DFT results

- slab model of the orthorhombic Pbcn HfO2 (111) surface (free-standing, 5 cation layers), 1 adsorbed HF per face per 48 Å² surface unit cell, indices based on a 4.9 × 5.7 × 5.2 Å unit cell: r2SCAN+rVV10 (remark: not checked against measurements) in-plane surface stress τ in the direction of the 7.15 Å cell vector (positive in tension) 1.36 N/m, surface stress perpendicular to the 7.15 Å cell edge (tensile positive) 1.45 N/m, unsigned shear surface stress along the cell's 7.15 Å side 0.74 N/m